When undoped Ca3V2O8 (R3c) is measured, the optical gap is 3.5 eV (fundamental absorption boundary, optical absorption).
Task: estimate the PBEsol result for platinum incorporated on the vanadium sublattice in calcium vanadium oxide Ca₃V₂O₈ in C2/m (site fraction 1/8) (remark: doubtful).
Answer: calculated widest gap near the Fermi level 1.775 eV

Q: What does SOGGA give for a neutral Ta vacancy (site 1 of 3) in Ta4NbV3C8 in Pmm2 (32-atom cell, from the pure elements) (remark: doubtful: it includes the strain energy of another functional's geometry)?
A: The formation energy is 5.31 eV.

As measured, CdSe (hexagonal, P63mc) has an electron affinity of 4.95 eV.
Task: estimate the r2SCAN result for the (110) face of zincblende CdSe in F4̄3m (6.5 Å thick film).
Answer: electron affinity 4.01 eV

Q: What does HLE16 give for germanium incorporated on the gallium sublattice in Ga₂SSe₂ in I4₁md (site fraction 1/12)?
A: The largest spin moment on one atom is 0.191 μB.

Task: estimate the PBEsol result for SnGe₃Si₁₀ in R3m.
Answer: density of states within about 0.4 eV of the Fermi level 0.106 states/eV per atom

Task: estimate the HSE06+D3(BJ) result for an isolated sheet of scandium tantalum oxide ScTaO₄ in P2/m (3 ML).
Answer: electron affinity 3.98 eV

Task: estimate the PBEsol result for the neutral sodium vacancy in sodium niobium sulfide NaNbS₆ in Cc (32 atoms per supercell).
Answer: net spin moment of the cell 1 μB and largest spin moment on one atom 0.145 μB

Q: What does PET-OMat-S (machine-learned potential) give for Sc₆GeTe₅ in C2/m?
A: The volume is 25.1 Å³ per atom.

Q: What does HSE06 give for the (100) face of indium rhodium oxide InRhO₃ in Pnma (8.1 Å thick film)?
A: The calculated band gap is 1.74 eV.

Q: What does LDA give for NaHgPS₄ in I4̄ (remark: doubtful: it includes the strain energy of another functional's geometry)?
A: The formation energy is -0.54 eV per atom.

Q: What does LDA give for the (101) surface of YGeS in P4/nmm (13.7 Å film)?
A: The work function is 4.31 eV.

Q: What does r2SCAN give for a neutral Co vacancy in a sheet of CoTeMoO6 (36-atom cell) (remark: not the ground state; doubtful)?
A: The electron affinity is 7.35 eV.

Task: estimate the r2SCAN result for Mg₂GeSiAs₄ in I4̄.
Answer: bulk modulus 63 GPa

Q: What does PBEsol give for the Fe-Co-Pd-Pt compound Fe₂Co₄PdPt₅ in Cm?
A: The volume is 13.2 Å³ per atom.

Q: What does MACE-MPA-0 (machine-learned potential) give for the Mn-Ni compound MnNi₅ in Cmmm?
A: The formation energy is -0.07 eV per atom.

Q: What does r2SCAN give for Cl substituting for S in AgCuHgSiS4 in I-4 (1 in 16)?
A: The calculated widest gap near the Fermi level is 0.413 eV and the calculated gap between filled and empty levels is 0.000 eV.

Q: What does r2SCAN give for the neutral tellurium vacancy (site 3 of 7) in beryllium zinc telluride Be₃Zn₄Te₇ in R3m (42 atoms per supercell)?
A: The mean outward shift of the defect site's first shell of neighbours is -0.346 Å and the largest shift of a host atom is 1.687 Å.

Q: What does v2-sregTM give for an isolated sheet of GeSbTe₃?
A: The density of states within about 0.4 eV of the Fermi level is 0.490 states/eV per atom.

Q: What does HSE06 give for the neutral bismuth vacancy in Ge₂BiGaTe₅ in R3m (pure-element reservoirs, 36-atom supercell) (remark: doubtful: it includes the strain energy of another functional's geometry)?
A: The formation energy is 1.49 eV.

Task: estimate the PBEsol result for the Fe-Co-Ni compound Fe₂Co₂Ni in I4mm.
Answer: lowest optical phonon at the zone centre (negative if imaginary) 114.8 cm⁻¹

Task: estimate the AM05 result for the neutral gallium vacancy (site 2 of 5) in Ba-In-Ga compound Ba₂InGa₇ in P4̄m2 (30 atoms per supercell).
Answer: density of states within about 0.4 eV of the Fermi level 0.298 states/eV per atom

Task: estimate the r2SCAN result for the (010) face of Cd₂ZnSeTe₂ in Cm (6.6 Å thick film).
Answer: ionization energy 5.63 eV

Q: What does HSE06 give for gallium incorporated on the mercury sublattice in magnesium cadmium mercury telluride Mg₂CdHgTe₄ in P3m1 (site fraction 1/4)?
A: The calculated gap between filled and empty levels is 0.000 eV.

Q: What does PET-OMat-S (machine-learned potential) give for the (112̄0) face of Co-Ag-Cu compound CoAg₃Cu₂ in P3m1 (8.2 Å thick film)?
A: The surface energy is 0.95 J/m².

Task: estimate the DD-RSH-CAM result for the neutral francium vacancy in francium rubidium bromide FrRb₂Br₃ in P3̄m1 (24 atoms per supercell) (remark: doubtful: the run may have ended in a false, metastable or unconverged electronic or spin state).
Answer: calculated widest gap near the Fermi level 6.346 eV and calculated gap between filled and empty levels 0.000 eV

Q: What does r2SCAN give for chlorine incorporated on the sulfur sublattice in cesium copper sulfide CsCuS in Cmcm (site fraction 1/12) (remark: doubtful: the cell isn't fully relaxed)?
A: The substitution energy is 1.27 eV.

Q: What does r2SCAN give for a neutral Sr vacancy in SrIn2N2 in P63/mmc (40-atom cell) (remark: doubtful: the moment doesn't fit the electron count, so bands are partly filled on this k-mesh)?
A: The calculated widest gap near the Fermi level is 0.444 eV and the calculated gap between filled and empty levels is 0.000 eV.

Q: What does MACE-MPA-0 (machine-learned potential) give for TiMo2W3PtAl in P1?
A: The shear modulus (Hill average) is 109.5 GPa, the Young's modulus (Hill average) is 289.3 GPa, the highest zone-centre vibration of the computed cell is 329.6 cm⁻¹, the energy of mixing from TiMo5PtAl and TiW5PtAl in the Pmm2 structure is -2.333 meV/atom, the Poisson's ratio (Hill average) is 0.321 and the longitudinal speed of sound in a polycrystal is 5.565 km/s.

Task: estimate the LDA result for hafnium incorporated on the titanium sublattice (next to 2 Ir and 6 Ru) in Ti-Ru-Ir compound Ti₆Ru₅Ir in Immm (site fraction 1/12) (remark: doubtful: it includes the strain energy of another functional's geometry).
Answer: substitution energy 0.17 eV

Q: What does HSE06 give for the scandium aluminum germanide Sc₂Al₃Ge₂ in C2/m?
A: The formation energy is -0.53 eV per atom.

Q: What does HSEsol give for germanium incorporated on the carbon sublattice (site 3 of 3) in Ti₈C₄O₃ in C2/m (site fraction 1/8)?
A: The density of states within about 0.4 eV of the Fermi level is 0.327 states/eV per atom.

Task: estimate the r2SCAN result for the Pd-Cu compound Pd₅Cu₇ in C2/m.
Answer: formation energy -0.10 eV per atom